r2SCAN meta-GGA run on CrV₂Te₃Se in Cm, No. 8 finished: stiffness matrix element C46 = 7.9 GPa
r2SCAN+U run on Ni₂CrV₃(PO₄)₆ in P1, No. 1 finished: stiffness matrix element C44 = 65.6 GPa, stiffness matrix element C55 = 60.1 GPa, stiffness matrix element C66 = 66.4 GPa, stiffness matrix element C14 = 4.6 GPa, stiffness matrix element C15 = 1.0 GPa, stiffness matrix element C16 = -5.0 GPa
r2SCAN meta-GGA run on Sr2Mg6Zn3 in P-62m finished: stiffness matrix element C11 = 42.3 GPa, stiffness matrix element C12 = 27.0 GPa, stiffness matrix element C13 = 33.0 GPa, stiffness matrix element C33 = 36.1 GPa, stiffness matrix element C44 = 19.1 GPa
r2SCAN+U run on Mn₄FeO₈ in C2/m, No. 12 finished: stiffness matrix element C46 = 1.7 GPa
r2SCAN+U run on Sr5Fe4WO15 in C2/m finished: stiffness matrix element C46 = -14.3 GPa
r2SCAN meta-GGA run on SrC₂O₄·H₂O in P1̄, No. 2 finished: stiffness matrix element C11 = 96.9 GPa, stiffness matrix element C12 = 45.1 GPa, stiffness matrix element C13 = 28.4 GPa, stiffness matrix element C22 = 77.5 GPa, stiffness matrix element C23 = 13.3 GPa, stiffness matrix element C33 = 63.8 GPa
r2SCAN meta-GGA run on HoPt₄In in F4̄3m, No. 216 finished: stiffness matrix element C11 = 236 GPa, stiffness matrix element C12 = 155 GPa, stiffness matrix element C44 = 78.9 GPa
r2SCAN meta-GGA run on PrPS in Pnma, No. 62 finished: stiffness matrix element C11 = 161 GPa, stiffness matrix element C12 = 20.6 GPa, stiffness matrix element C13 = 47.4 GPa, stiffness matrix element C22 = 187 GPa, stiffness matrix element C23 = 39.6 GPa, stiffness matrix element C33 = 139 GPa